{"compound": "Ta2I7Br", "space_group": "Cm", "method": "r2SCAN+rVV10", "density [g/cm³]": 6.27, "cohesive energy [eV/atom]": 3.41}
{"compound": "AcNaO6Tc2", "space_group": "Pmn21", "method": "r2SCAN+rVV10", "density [g/cm³]": 7.39, "energy above competing phases [meV/atom]": -24, "cohesive energy [eV/atom]": 5.88}
{"compound": "NiO3Sc", "space_group": "R3", "method": "DFT-r2SCAN", "density [g/cm³]": 4.96, "energy above competing phases [meV/atom]": 60, "cohesive energy [eV/atom]": 5.85}
{"compound": "K6LaSb3", "space_group": "C2/m", "method": "r2SCAN+rVV10", "density [g/cm³]": 3.00, "cohesive energy [eV/atom]": 2.48}